First-principles data

We ran HSEsol on SrPbTi2O6 [Pmm2] and found that its computed bandgap is 3.72 eV. Measurements on Pb0.5Sr0.5TiO3 (alloy) find an optical gap of 3.55 eV (film).